Calculated properties

| Formula | Space group | System | Theory | Remark | Result | expt. |
|---|---|---|---|---|---|---|
| LaScIn | P4/nmm, No. 129 | - | SOGGA | - | DOS near EF (about ±0.4 eV) 1.247 states/eV per atom | - |
| Sr₂As | I4/mmm, No. 139 | (100) face, 7.1 Å thick layer | optB88-vdW | - | calculated band gap 0.00 eV | - |
| AgIr₂Cu₂₁ | P2/m, No. 10 | - | DFT (PBEsol) | - | average volume per atom 11.8 Å³/atom | - |
| tetragonal platinum(II) sulfide | - | Mo(Pt) defect, sublattice concentration 1/16 | r2SCAN meta-GGA | doubtful: the cell's symmetry or starting geometry may have kept it from a lower structure | unit-cell edge length a 3.497 angstrom; length of lattice vector c 6.093 angstrom; ⟨d⟩ from the doped site to its 4 NNs 2.390 angstrom; relative change in volume per atom -0.205 % | - |
| TaMo₃S₄Te₄ | Pm, No. 6 | Sb(Te) defect (site 3 of 4), sublattice concentration 1/8 | rev-vdW-DF2 | - | DOS near EF (about ±0.4 eV) 0.316 states/eV per atom | - |
| HfZrBi | Pnma | (001) surface, 14.2 Å film | HSE06 hybrid DFT | doubtful: it includes the strain energy of another functional's geometry | surface energy per unit area 1.49 J/m² | - |
| In6P2AsSb3 | Pmm2 | neutral P vacancy (site 1 of 2), 24-atom cell | r2SCAN meta-GGA | - | average outward relaxation of the first-neighbor shell around the defect -0.057 angstrom; maximum host-atom displacement 0.997 angstrom | - |
| ScPtPdIn | F-43m, No. 216 | - | r2SCAN meta-GGA | - | unit-cell edge length a 6.536 angstrom | - |
| RuSn2 | I4/mcm | Y substituting for Ru, 1 in 8 | DFT (PBEsol) | - | energy of substitution -0.30 eV | - |
| Sc₆Ru₅Ag | Immm, No. 71 | (001) face, 20.2 Å thick layer | vdW-DF2 | - | DOS near EF (about ±0.2 eV) 0.612 states/eV per atom | - |
| Cu8In3Sn | P3m1 | neutral In-on-Cu antisite (site 1 of 4), 36-atom cell, from the pure elements | PET-OMat-S (machine-learned potential) | - | E_f 0.74 eV | - |
| Mg₃Y₃RhCuZn | P3, No. 143 | neutral Rh(Mg) defect, 27-atom simulation cell | HSE06 hybrid DFT | - | DOS near EF (about ±0.4 eV) 0.618 states/eV per atom | - |
| 15R-zinc sulfide | R3m, No. 160 | (11-20) face, 5.7 Å thick layer | DFT (PBEsol) | - | electron affinity 3.46 eV | ZnS (zincblende, F-43m): electron affinity 3.9 eV |
| KIBr₆ | C2/m, No. 12 | neutral Br(I) defect, 40-atom simulation cell | DD-r2SCANH | doubtful: the step to a band edge, which was taken from another method's bands, may not hold here | calculated largest spacing between adjacent energy levels near the Fermi level 3.035 eV; calculated energy gap between occupied and unoccupied states 3.035 eV | - |
| In₂AlN₃ | P-3m1, No. 164 | (10-10) face, 10.9 Å thick layer | DFT (PBEsol) | - | workfunction 5.02 eV | - |
| TiVC | I-42d, No. 122 | - | MACE-MPA-0 (machine-learned potential) | - | lowest q = 0 optical phonon frequency ν_opt (minus sign if imaginary) 32.68 cm-1 | - |